Calculations on Cd5SeTe4 [R3m] (-3.6% (0001) biaxial strain) with PET-OMat-S (machine-learned potential) yield an energy relative to the unstrained cell of 19.86 meV/atom and a mean in-plane stress, positive in tension of -2.566 GPa.

Calculations on Cd2Zn3S3Se2 [R3m] (+3% uniaxial strain along [0001], other dimensions held) with DFT (PBEsol) yield an energy relative to the unstrained cell of 7.031 meV/atom and a uniaxial stress, positive in tension of 3.521 GPa.

With PBE+D3(BJ), we obtain for wurtzite zinc telluride (+1.6% (0001) biaxial strain) an energy relative to the unstrained cell of 4.064 meV/atom and a mean in-plane stress, positive in tension of 1.607 GPa.

Calculations on ScInAl2N4 [Pm] (+3.6% [010] uniaxial strain) with DFT (PBE) yield an energy relative to the unstrained cell of 10.06 meV/atom and a uniaxial stress, positive in tension of 6.923 GPa.

With CHGNet 0.3.0 (machine-learned potential), we obtain for GeSi2N4 [Imma] (+1.2% [100] uniaxial strain) an energy relative to the unstrained cell of 1.250 meV/atom and a uniaxial stress, positive in tension of 3.830 GPa.

With PET-MAD-S 1.6 (machine-learned potential), we obtain for AuNiPdSn [P3m1] (-2.4% (11-20) biaxial strain) an energy relative to the unstrained cell of 8.853 meV/atom and a mean in-plane stress, positive in tension of -3.481 GPa.

Calculations on monoclinic ZrO2 [P21/c] (-3% biaxial strain in the (001) plane) with PET-OMAD-S (machine-learned potential) yield an energy relative to the unstrained cell of 24.85 meV/atom and a mean in-plane stress, positive in tension of -11.26 GPa.

With MACE-MPA-0 (machine-learned potential), we obtain for Bi2RuFeO6 [R3] (+1.6% (0001) biaxial strain, out-of-plane dimension fixed) an energy relative to the unstrained cell of -0.454 meV/atom and a mean in-plane stress, positive in tension of 2.128 GPa.

With MACE-MPA-0 (machine-learned potential), we obtain for Mg3FeTe4 [P-4m2] (+3.6% (110) biaxial strain, out-of-plane dimension fixed) an energy relative to the unstrained cell of 22.04 meV/atom and a mean in-plane stress, positive in tension of 2.787 GPa.

With optB88-vdW, we obtain for K4Li2AsP [Amm2] (-3% (001) biaxial strain) an energy relative to the unstrained cell of 6.754 meV/atom and a mean in-plane stress, positive in tension of -1.315 GPa.

Calculations on PtNi3GeSi3 [Pm] (-1.5% [001] uniaxial strain) with SevenNet-l3i5 (machine-learned potential) yield an energy relative to the unstrained cell of 0.805 meV/atom and a uniaxial stress, positive in tension of -1.297 GPa.

With non-SCC DFTB (tight binding), we obtain for stishovite (SiO2) [P42/mnm] (-1.2% uniaxial strain along [110]) an energy relative to the unstrained cell of 2.223 meV/atom and a uniaxial stress, positive in tension of -8.056 GPa.